{"compound": "Fe5B2", "space_group": "#65", "method": "DFT (PBEsol)", "average volume per atom [Å^3/atom]": 9.2}
{"compound": "InAl2NP2", "space_group": "I-4m2", "system": "(100) surface, 5.6 Å film", "method": "MACE-MPA-0+D3(BJ) (machine-learned potential)", "surface energy [J m⁻²]": 1.07}